DFT results

With PBE+U, we obtain for CsVS<sub>2</sub>O<sub>6</sub> [Cc] a lattice constant a of 5.334 angstrom, a unit-cell parameter b of 9.183 angstrom, a cell length c of 14.39 angstrom and a β (conventional cell) of 90.80 °.